At the r2SCAN level, EuIr₂Ge₂ (space group I4/mmm) shows a calculated band-gap energy of 0.0 eV.